Calculated properties

NiAgAl2 (P4/mmm), Co substituting for Ni, 1 in 8
functional: r²SCAN
remark: doubtful
mean density of states in a window of roughly ±0.4 eV centred on EF: 0.295 states/eV per atom

monoclinic MoAs2 (C2/m, #12), Ca incorporated on the Mo sublattice (CaMo), 1 out of 12
functional: r²SCAN
mean density of states in a window of roughly ±0.4 eV centred on EF: 0.365 states/eV per atom

orthorhombic CoSeBr (Pmmn, #59)
functional: rVV10
mean density of states in a window of roughly ±0.2 eV centred on EF: 0.365 states/eV per atom
Voigt–Reuss–Hill shear modulus: 23.95 GPa
Young's modulus (Voigt–Reuss–Hill average): 59.16 GPa
maximum atom-resolved spin moment: 0.118 Bohr magnetons
polycrystalline Poisson's ratio ν (Hill average): 0.235

SnSSe, sheet
functional: HSE12
computed largest spacing between adjacent energy levels near the Fermi level: 1.933 eV
computed occupied-unoccupied gap: 1.933 eV